Calculated properties

According to SCAN+rVV10, Ta₄BP (No. 97) (remark: doubtful: it includes the strain energy of another functional's geometry) has an E_mix (ref. Ta₂B and Ta₂P, both I4/mcm) of -25.48 meV/atom.